Formula & Space group & Theory & Mean atomic volume [Å³/atom] \\
\hline
LiPb2SbTe4 & P2/m & r²SCAN+rVV10 & 31 \\
Sr₂CaPt & No. 63 & r²SCAN+rVV10 & 35 \\